Computed values

| Formula | Case | Method | Remark | Result |
|---|---|---|---|---|
| gaseous NbO | name: niobium monoxide | binary-encounter-Bethe (BEB) theory on Hartree-Fock orbitals with an ωB97M-V threshold | not checked against measurements; Hartree-Fock's electronic state may differ from DFT's | maximum total EI cross section 6.87 Å²; electron energy at the ionization cross section maximum 66 eV |
| gaseous CoCl2(C2H4) | name: dichloro(ethylene)cobalt | binary-encounter-Bethe (BEB) theory on Hartree-Fock orbitals with an ωB97M-V threshold | not checked against measurements; Hartree-Fock's electronic state may differ from DFT's | maximum total EI cross section 13.8 Å²; electron energy at the ionization cross section maximum 76 eV |
| gaseous LuCl3 | name: lutetium trichloride | binary-encounter-Bethe (BEB) theory on Hartree-Fock orbitals with an ωB97M-V threshold | not checked against measurements; Hartree-Fock's electronic state may differ from DFT's | maximum total EI cross section 12.7 Å²; electron energy at the ionization cross section maximum 73 eV |
| gaseous MoHF | name: fluorohydridomolybdenum | binary-encounter-Bethe (BEB) theory on Hartree-Fock orbitals with an ωB97M-V threshold | not checked against measurements; Hartree-Fock's electronic state may differ from DFT's | maximum total EI cross section 6.39 Å²; electron energy at the ionization cross section maximum 81 eV |
| gaseous CH2Br | name: bromomethyl radical | binary-encounter-Bethe (BEB) theory on Hartree-Fock orbitals with an ωB97M-V threshold | not checked against measurements | maximum total EI cross section 6.73 Å²; electron energy at the ionization cross section maximum 66 eV |
| gaseous PtI3 | name: platinum triiodide | binary-encounter-Bethe (BEB) theory on Hartree-Fock orbitals with an ωB97M-V threshold | not checked against measurements; Hartree-Fock's electronic state may differ from DFT's | maximum total EI cross section 19.7 Å²; electron energy at the ionization cross section maximum 60 eV |
| gaseous AlMe(nBu) | name: butyl(methyl)aluminium | binary-encounter-Bethe (BEB) theory on Hartree-Fock orbitals with an ωB97M-V threshold | not checked against measurements | maximum total EI cross section 17.3 Å²; electron energy at the ionization cross section maximum 68 eV |
| gaseous AlCl3(OH2) | name: aquatrichloroaluminium | binary-encounter-Bethe (BEB) theory on Hartree-Fock orbitals with an ωB97M-V threshold | not checked against measurements | maximum total EI cross section 13.8 Å²; electron energy at the ionization cross section maximum 72 eV |
| gaseous IrH(PF3)2 | name: hydridobis(trifluorophosphine)iridium | binary-encounter-Bethe (BEB) theory on Hartree-Fock orbitals with an ωB97M-V threshold | not checked against measurements; Hartree-Fock's electronic state may differ from DFT's | maximum total EI cross section 16.3 Å²; electron energy at the ionization cross section maximum 98 eV |
| gaseous ScCl2(OEt) | name: dichloro(ethoxo)scandium | binary-encounter-Bethe (BEB) theory on Hartree-Fock orbitals with an ωB97M-V threshold | not checked against measurements; Hartree-Fock's electronic state may differ from DFT's | maximum total EI cross section 15.9 Å²; electron energy at the ionization cross section maximum 76 eV |
| gaseous ScCl3(NCMe) | name: (acetonitrile)trichloroscandium | binary-encounter-Bethe (BEB) theory on Hartree-Fock orbitals with an ωB97M-V threshold | not checked against measurements; Hartree-Fock's electronic state may differ from DFT's | maximum total EI cross section 18.3 Å²; electron energy at the ionization cross section maximum 72 eV |
| gaseous OsO3F | name: fluorotrioxoosmium | binary-encounter-Bethe (BEB) theory on Hartree-Fock orbitals with an ωB97M-V threshold | not checked against measurements; its ionization threshold is unsure; Hartree-Fock's electronic state may differ from DFT's | maximum total EI cross section 8.14 Å²; electron energy at the ionization cross section maximum 108 eV |
| gaseous HfCl4(NHMe2) | name: tetrachloro(dimethylamine)hafnium | binary-encounter-Bethe (BEB) theory on Hartree-Fock orbitals with an ωB97M-V threshold | not checked against measurements; Hartree-Fock's electronic state may differ from DFT's | maximum total EI cross section 23.1 Å²; electron energy at the ionization cross section maximum 74 eV |
| gaseous WFCl | name: chlorofluorotungsten | binary-encounter-Bethe (BEB) theory on Hartree-Fock orbitals with an ωB97M-V threshold | not checked against measurements; its ionization threshold is unsure; Hartree-Fock's electronic state may differ from DFT's; a ground state's spin is unsure | maximum total EI cross section 8.47 Å²; electron energy at the ionization cross section maximum 76 eV |
| gaseous PS2 | name: phosphorus disulfide | binary-encounter-Bethe (BEB) theory on Hartree-Fock orbitals with an ωB97M-V threshold | not checked against measurements; its ionization threshold is unsure | maximum total EI cross section 10.2 Å²; electron energy at the ionization cross section maximum 60 eV |
| gaseous AlCl3(py) | name: trichloro(pyridine)aluminium | binary-encounter-Bethe (BEB) theory on Hartree-Fock orbitals with an ωB97M-V threshold | not checked against measurements | maximum total EI cross section 22.6 Å²; electron energy at the ionization cross section maximum 74 eV |
| gaseous SiH2(NMe3) | name: dihydrido(trimethylamine)silicon | binary-encounter-Bethe (BEB) theory on Hartree-Fock orbitals with an ωB97M-V threshold | not checked against measurements | maximum total EI cross section 15.1 Å²; electron energy at the ionization cross section maximum 66 eV |
| gaseous SiH2(NiPr2) | name: (diisopropylamido)dihydridosilicon | binary-encounter-Bethe (BEB) theory on Hartree-Fock orbitals with an ωB97M-V threshold | not checked against measurements | maximum total EI cross section 21.7 Å²; electron energy at the ionization cross section maximum 73 eV |
| gaseous IrH(CO)3 | name: tricarbonylhydridoiridium | binary-encounter-Bethe (BEB) theory on Hartree-Fock orbitals with an ωB97M-V threshold | not checked against measurements; Hartree-Fock's electronic state may differ from DFT's | maximum total EI cross section 13.6 Å²; electron energy at the ionization cross section maximum 88 eV |
| gaseous SiF(NH2)2 | name: diamidofluorosilicon | binary-encounter-Bethe (BEB) theory on Hartree-Fock orbitals with an ωB97M-V threshold | not checked against measurements | maximum total EI cross section 8.58 Å²; electron energy at the ionization cross section maximum 83 eV |
| gaseous Et2S2 | name: diethyl disulfide | binary-encounter-Bethe (BEB) theory on Hartree-Fock orbitals with an ωB97M-V threshold | - | maximum total EI cross section 18.2 Å² |
| gaseous PBr | name: phosphorus monobromide | binary-encounter-Bethe (BEB) theory on Hartree-Fock orbitals with an ωB97M-V threshold | not checked against measurements | maximum total EI cross section 7.82 Å²; electron energy at the ionization cross section maximum 58 eV |
| gaseous P(NMe2)2 | name: bis(dimethylamido)phosphorus | binary-encounter-Bethe (BEB) theory on Hartree-Fock orbitals with an ωB97M-V threshold | not checked against measurements | maximum total EI cross section 19.0 Å²; electron energy at the ionization cross section maximum 73 eV |
| gaseous SnH2Cl2 | name: dichlorodihydridotin | binary-encounter-Bethe (BEB) theory on Hartree-Fock orbitals with an ωB97M-V threshold | - | maximum total EI cross section 10.5 Å² |
| gaseous AsMe2Ph | name: dimethyl(phenyl)arsine | binary-encounter-Bethe (BEB) theory on Hartree-Fock orbitals with an ωB97M-V threshold | not checked against measurements | maximum total EI cross section 22.9 Å²; electron energy at the ionization cross section maximum 69 eV |
| gaseous Ga(SiCl3)Cl2 | name: dichloro(trichlorosilyl)gallium | binary-encounter-Bethe (BEB) theory on Hartree-Fock orbitals with an ωB97M-V threshold | not checked against measurements | maximum total EI cross section 19.5 Å²; electron energy at the ionization cross section maximum 72 eV |
| gaseous Ni(vtms)(CO)2 | name: dicarbonyl(vinyltrimethylsilane)nickel | binary-encounter-Bethe (BEB) theory on Hartree-Fock orbitals with an ωB97M-V threshold | not checked against measurements; its ionization threshold is unsure; Hartree-Fock's electronic state may differ from DFT's | maximum total EI cross section 23.6 Å²; electron energy at the ionization cross section maximum 87 eV |
| gaseous Ru(allyl)(CO)3 | name: (allyl)tricarbonylruthenium | binary-encounter-Bethe (BEB) theory on Hartree-Fock orbitals with an ωB97M-V threshold | not checked against measurements; Hartree-Fock's electronic state may differ from DFT's | maximum total EI cross section 19.5 Å²; electron energy at the ionization cross section maximum 86 eV |
| gaseous Co(OH) | name: hydroxocobalt | binary-encounter-Bethe (BEB) theory on Hartree-Fock orbitals with an ωB97M-V threshold | not checked against measurements; its ionization threshold is unsure; Hartree-Fock's electronic state may differ from DFT's; spin-contaminated | maximum total EI cross section 5.14 Å²; electron energy at the ionization cross section maximum 85 eV |
| gaseous InO | name: indium monoxide | binary-encounter-Bethe (BEB) theory on Hartree-Fock orbitals with an ωB97M-V threshold | not checked against measurements | maximum total EI cross section 5.53 Å²; electron energy at the ionization cross section maximum 83 eV |
| gaseous TaCl(NMe2) | name: chloro(dimethylamido)tantalum | binary-encounter-Bethe (BEB) theory on Hartree-Fock orbitals with an ωB97M-V threshold | not checked against measurements; Hartree-Fock's electronic state may differ from DFT's; a ground state's spin is unsure; spin-contaminated | maximum total EI cross section 16.0 Å²; electron energy at the ionization cross section maximum 70 eV |
| gaseous LuI3 | name: lutetium triiodide | binary-encounter-Bethe (BEB) theory on Hartree-Fock orbitals with an ωB97M-V threshold | not checked against measurements; Hartree-Fock's electronic state may differ from DFT's | maximum total EI cross section 18.8 Å²; electron energy at the ionization cross section maximum 56 eV |